DFT results

With PBE, we obtain for Lu6VSb2 (P-62m, #189) an E_f of -0.44 eV atom⁻¹.